Within RPBE//rev-vdW-DF2, the transfer of one oxygen atom from adsorbed RuO(acac) to the Ru(0001) surface to leave adsorbed Ru(acac) (acac: acetylacetonate) (remark: this method puts whole depositions too far uphill) is found to have an energy change of the surface reaction, each species adsorbed on its own of -0.92 eV.
Within HSE06, the (V<sub>O</sub>–V<sub>O</sub>) defect complex in HfO<sub>2</sub> (hafnium(IV) oxide) (space group No. 29) (charge -1, spin 1/2, on the O site with 4 Hf at a mean 2.18 Å and the O site with 4 Hf at a mean 2.18 Å, about C1 symmetry, nucleus: Hf with 6 O at 2.09 to 2.33 Å, 3.39 Å from the atom with the most spin) (remark: this charge is never the stable one; the electron may be partly the host's own) is found to have an atomic spin population (Voronoi partitioning) of 0.085 electrons, a PAW-sphere p spin population of the atom of 0.001 electrons and a d-orbital spin population in the atom's PAW sphere of 0.059 electrons.
The reaction O-H* + HfCpCl3 → O-Hf(C5H5)Cl2* + HCl (HfCpCl3 = trichloro(cyclopentadienyl)hafnium) at a full inhibitor layer of acetic acid (bound by AcOH + OH* → C2H3O2* + H2O; 3.4 per nm²), less one molecule per cell, on a-SiO<sub>2</sub> (4.1 OH/nm²) (1.45 nm² cell) was studied in rev-vdW-DF2//r²SCAN+rVV10 (remark: not checked against measurements; one patch of a glass that a learned potential made; the slab has a lower form), where its apparent barrier (transition state vs. separated reactants) equals -0.11 eV, its E<sub>a</sub> from the adsorbed state equals 0.66 eV, its inhibitor-induced shift in transition-state energy (inhibited minus uninhibited surface, each at its best site) equals 0.21 eV, its ΔE<sub>rxn</sub> (separated reactants → adsorbed products) equals -0.38 eV and its E(separated products) − E(separated reactants) equals -0.05 eV.
Within r2SCAN, an O atom (bonded to 2 In and 1 Ga; 3.33 Å from the defect) at interstitial H (charge -1; as H on metal; nearest metals Zn at 1.6 Å, Zn at 1.7 Å, In at 3.2 Å, In at 3.2 Å and Ga at 3.3 Å) in amorphous InGaZnO4 (remark: such values missed their lab check; a learned potential made the glass; usually not the lowest form at this charge) is found to have a ¹⁷O C_Q of 4.48 MHz and a quadrupole asymmetry parameter η of 0.07.
Mo(acac)2* + O* → Mo(CH<sub>3</sub>C(O)CHC(CH<sub>2</sub>)O)(acac)* + OH* on Mo(321) (acac: acetylacetonate) was studied in RPBE//rev-vdW-DF2, where its energy barrier measured from the isolated adsorbed reactants equals 0.98 eV.
Al(CH3)3 adsorbed on Al-terminated RuAl(100) precovered with 1.9 tmm per nm² (1.07 nm² cell, tmm: trimethylenemethane) was studied in rev-vdW-DF2, where its shortest Al_ads–Al_surf distance equals 2.60 Å, its shortest Al-Ru distance (adsorbate Al, surface Ru) equals 2.68 Å, its shortest C-Al distance (adsorbate C, surface Al) equals 2.25 Å and its maximum Al-C bond length within the adsorbate equals 2.14 Å.
Within harmonic transition-state theory on RPBE//rev-vdW-DF2, AlH(CH<sub>3</sub>)<sub>2</sub>* → Al(CH<sub>3</sub>)<sub>2</sub>* + H* on the Al-terminated Al<sub>3</sub>Ta(110) surface is found to have a log₁₀ of the forward rate constant k<sub>f</sub> (s⁻¹) at 200 °C of 7.6, a log₁₀ of the forward rate constant k<sub>f</sub> (s⁻¹) at 300 °C of 8.8, a log₁₀ of the forward rate constant k<sub>f</sub> (s⁻¹) at 400 °C of 9.6 and a log10 of the reaction probability per incident gas molecule at 300 °C of -1.3.
the reaction Rh(acac)(CO)2* → Rh(CH3C(O)CHC(CH2)O)(CO)2* + H* on Rh(211) (acac: acetylacetonate) was studied in harmonic transition-state theory on optB88-vdW//rev-vdW-DF2 (remark: the same calculation in rev-vdW-DF2 missed its lab check on barriers), where its log₁₀ of the forward rate constant k<sub>f</sub> (s⁻¹) at 200 °C equals 6.5, its log₁₀ of the forward rate constant k<sub>f</sub> (s⁻¹) at 300 °C equals 7.5, its log₁₀ of the forward rate constant k<sub>f</sub> (s⁻¹) at 400 °C equals 8.2, its log10 of the reverse rate coefficient in s⁻¹ per surface site at 300 °C, for unit coverages of the reacting species equals 5.7 and its log10 of the reaction probability per incident gas molecule at 300 °C equals 0.0.